First-principles data

crystal & space group & functional & result \\
\hline
SbOCl & P4/nmm & mTASK & optical transition energy (median) 7.141 eV \\
AuCu$_2$GaS$_4$ & C2 & PET-OMAD-S (machine-learned potential) & energy relative to the I-42m ordering -6.915 meV/atom \\
Cs3SO4F & I4/mcm & r2SCAN & atomic volume 21.3 Å³/atom \\
Ti$_2$TaS$_2$Se$_4$ & P3m1 & LDA & electronic density of states near the Fermi level (within about 0.2 eV) 0.428 states/eV per atom \\